TlAgCs2Cl2F4 (I4/mmm) by HSE06 (remark: doubtful: it includes the strain energy of another functional's geometry) → mixing energy relative to Cs2AgTlF6 and Cs2AgTlCl6 in the Fm-3m structure 37.61 meV per atom